Simulation summary

amorphous indium zinc oxide with an atomic In:Zn ratio of 1:5, O atom (bonded to 4 Zn at 1.93 to 2.04 Å), defect-free, melt-quenched sample 5 by LAK on r²SCAN geometries (remark: such values missed their lab check; a learned potential made the glass; the sign means little, as η is near 1) → quadrupole coupling C_Q of ¹⁷O -2.50 MHz
reaction Mo(acac)3(g) + 3/2 CH3CH(CH3)OH(g) → Mo(s) + 3/2 CH3C(CH3)O(g) + 6 C2H4(g) + 3 CO2(g), acac: acetylacetonate by RPBE//rev-vdW-DF2 (remark: this method missed its lab check, putting depositions too far uphill) → electronic reaction energy 3.18 eV, reaction free energy with each gas at 1 bar (200 °C) -3.47 eV, reaction free energy with each gas at 1 bar (300 °C) -4.72 eV, reaction free energy with each gas at 1 bar (400 °C) -5.96 eV
OH-terminated α-Al2O3(0001) with a bridging-OH coverage of 15.3 per nm², reaction W(CO)6 → W(CO)5* + CO (neutral ligand's displacement), 1.37 nm² slab cell by r²SCAN+rVV10 → Bader charge of the reacting O atom at the transition state -1.44 e, Bader charge of the reacting W atom at the transition state 1.57 e, Bader charge of the reacting C atom at the transition state 1.17 e
monoclinic ZrO2 in P21/c, Ge on Zr's site next to Si on Zr's site, charge 0, C1 symmetry by HSE06 at r²SCAN's lattice → mean distance from Si to 4 O neighbours (for the defect's Si) 1.665 Å
zincblende gallium(III) arsenide, O_{As}-Si_{Ga} pair, charge +1, spin 1/2, about C1 symmetry, nucleus: Ga with 3 As at 2.40 to 2.42 Å, 4.14 Å from the atom with the most spin by r²SCAN on HSE06 geometries (remark: this charge is never the stable one; the isotropic part lacks core polarization; in a test radical the isotropic part was over 25% off the all-electron value) → isotropic ⁶⁹Ga hyperfine coupling a 55.6 MHz, axial ⁶⁹Ga hyperfine coupling b (A∥ = a + 2b) 16.7 MHz
(101)-oriented alpha-cristobalite SiO2 with 4.9 Q3 Si-OH surface sites per nm², band of the bend of OH bonded to Si (mixed with the Si-O stretch of OH bonded to Si; motion of the slab's own bonds; 3 modes per cell) at the reacting site before the step O-HfBr3* + H2O → O-HfBr2(OH)* + HBr (earlier: HfBr4 binds at O-H and loses Br as HBr), lateral cell size 1.6 nm² by r²SCAN+rVV10 (remark: not checked against measurements; less sure, as it couples to atoms that were held) → infrared intensity (per cell, field normal to the surface) 200 km/mol
(110) face of W carrying half a monolayer of O adatoms in threefold hollows with 2×1 periodicity, following adsorptive uptake of 10.6 Cl per nm², reaction Cl(g) → Cl(surface), lateral cell area of 1.13 nm² by rev-vdW-DF2//r²SCAN+rVV10 (remark: r2SCAN+rVV10 missed its lab check; a rebuilt layer, which a real surface needn't reach) → mean reaction energy (from zero up to this coverage) -2.99 eV
hydroxylated (001) face of anatase-phase TiO2 bearing 4.7 terminal OH groups per square nanometer, surface O atom (bonded to H and 2 Ti; 1.3 Å below the adsorbate-free surface's top heavy atom) beside intact adsorbed SiCl4, surface coverage 0.78 nm⁻² by HSE06 ΔSCF on r²SCAN+rVV10 geometries (remark: its lab check passed, but had no case like this; the real surface's full reconstruction is left out) → core-level O 1s binding energy (from the vacuum level of the adsorbate-free surface, calibrated to one measured line) 537.10 eV, core-level O 1s binding-energy shift (relative to the substrate's own line) 1.35 eV